First-principles data

Compound, Case, Theory, Remark, C_Q(⁶⁷Zn) [MHz]
amorphous GaZnO_x (Ga/Zn = 2/1), "Zn atom (bonded to 4 O at 1.92 to 2.01 Å), no defects, quench #2", HSE06 on r2SCAN geometries, such values missed their lab check; a learned potential made the glass, 10.4